{"formula": "B2 MgRh(310) surface", "xc": "r2SCAN+rVV10", "work function φ [eV]": 3.90}
{"formula": "AlBH4", "sg": "F-43m, no. 216", "xc": "r2SCAN+rVV10", "formation energy per atom [eV per atom]": 0.25}
{"formula": "Ni8Cr2O11(10-1) surface", "sg": "P-1, no. 2", "xc": "r2SCAN+U", "surface energy per unit area [J m-2]": 2.18}
{"formula": "Si39BC39As", "sg": "P1, no. 1", "xc": "r2SCAN", "r2SCAN electronic dielectric constant": 6.81}